amorphous InGaZnO₄ quenched at 3 K/ps, In atom (bonded to 5 O; to 6 O without the defect; 2.61 Å from the defect) at an O vacancy holding one H (charge +1; as H on metal; the missing O was bonded to 1 In, 1 Ga and 2 Zn; nearest metals Ga at 1.9 Å, Zn at 2.1 Å, Zn at 2.5 Å, In at 2.6 Å and Ga at 3.5 Å) / r2SCAN (remark: not checked against measurements; a learned potential made the glass; without the cell's charged background, about 0.2 eV higher per unit of positive charge; with the core hole its sign may differ) / initial-state In 1s binding-energy shift (relative to its element's mean in the defect-free film) 0.86 eV / initial-state In 1s binding-energy shift (relative to the same atom without the defect) 0.31 eV